1. amorphous ternary oxide containing gallium and zinc in a mole ratio of 2 to 1, Ga atom (bonded to 5 O; 2.44 Å from the defect) at interstitial H (charge +1; as a hydroxyl; nearest metals Zn at 2.3 Å, Ga at 2.4 Å, Zn at 2.8 Å, Ga at 3.0 Å and Ga at 3.1 Å): r2SCAN (remark: such values missed their lab check; a learned potential made the glass) nuclear quadrupole coupling constant C_Q of ⁷¹Ga -11.0 MHz, quadrupole asymmetry parameter η 0.58
2. amorphous ternary oxide containing indium and gallium in a mole ratio of 1 to 5, Ga atom (bonded to 4 O; 3.29 Å from the defect) at interstitial H (charge +1; as a hydroxyl; nearest metals Ga at 2.4 Å, Ga at 2.5 Å, Ga at 2.6 Å, Ga at 2.8 Å and Ga at 3.1 Å): LAK on r2SCAN geometries (remark: such values missed their lab check; a learned potential made the glass; includes a lasting rearrangement of the glass) nuclear quadrupole coupling constant C_Q of ⁷¹Ga -28.5 MHz
3. amorphous ternary oxide containing indium and gallium in a mole ratio of 1 to 2, Ga atom (bonded to 4 O; to 5 O without the defect; 3.50 Å from the defect) at an O vacancy (charge +2; the missing O was bonded to 2 In and 1 Ga; nearest metals In at 2.2 Å, In at 2.3 Å, Ga at 2.8 Å, Ga at 3.3 Å and Ga at 3.5 Å): LAK on r2SCAN geometries (remark: such values missed their lab check; a learned potential made the glass; includes a lasting rearrangement of the glass) nuclear quadrupole coupling constant C_Q of ⁷¹Ga 23.3 MHz
4. amorphous ternary oxide containing gallium and zinc in a mole ratio of 5 to 1, Ga atom (bonded to 4 O; 2.35 Å from the defect) at an O vacancy holding two H (charge +2; as one H on metal and a hydroxyl; the missing O was bonded to 3 Ga; nearest metals Ga at 1.8 Å, Ga at 1.8 Å, Ga at 2.5 Å, Ga at 3.3 Å and Ga at 3.4 Å): LAK on r2SCAN geometries (remark: such values missed their lab check; a learned potential made the glass) nuclear quadrupole coupling constant C_Q of ⁷¹Ga 19.6 MHz
5. amorphous indium gallium zinc oxide with an atomic ratio of In:Ga:Zn = 1:4:1, Ga atom (with a share of the trapped electrons; neighbours O at 1.85, 1.87 and 1.96 Å; nearest metal Ga at 2.42 Å; 1.59 Å from the defect) at an O vacancy holding one H (charge -1; as H on metal; the missing O was bonded to 3 Ga; nearest metals Ga at 1.6 Å, Ga at 1.7 Å, Ga at 2.1 Å, Ga at 3.4 Å and Ga at 3.5 Å): HSE06 on r2SCAN geometries (remark: such values missed their lab check; a learned potential made the glass; metals trap two of the electrons, and in HSE06 such forms are almost never as stable as charge +1; the sign means little, as η is near 1) nuclear quadrupole coupling constant C_Q of ⁷¹Ga 13.7 MHz, quadrupole asymmetry parameter η 0.82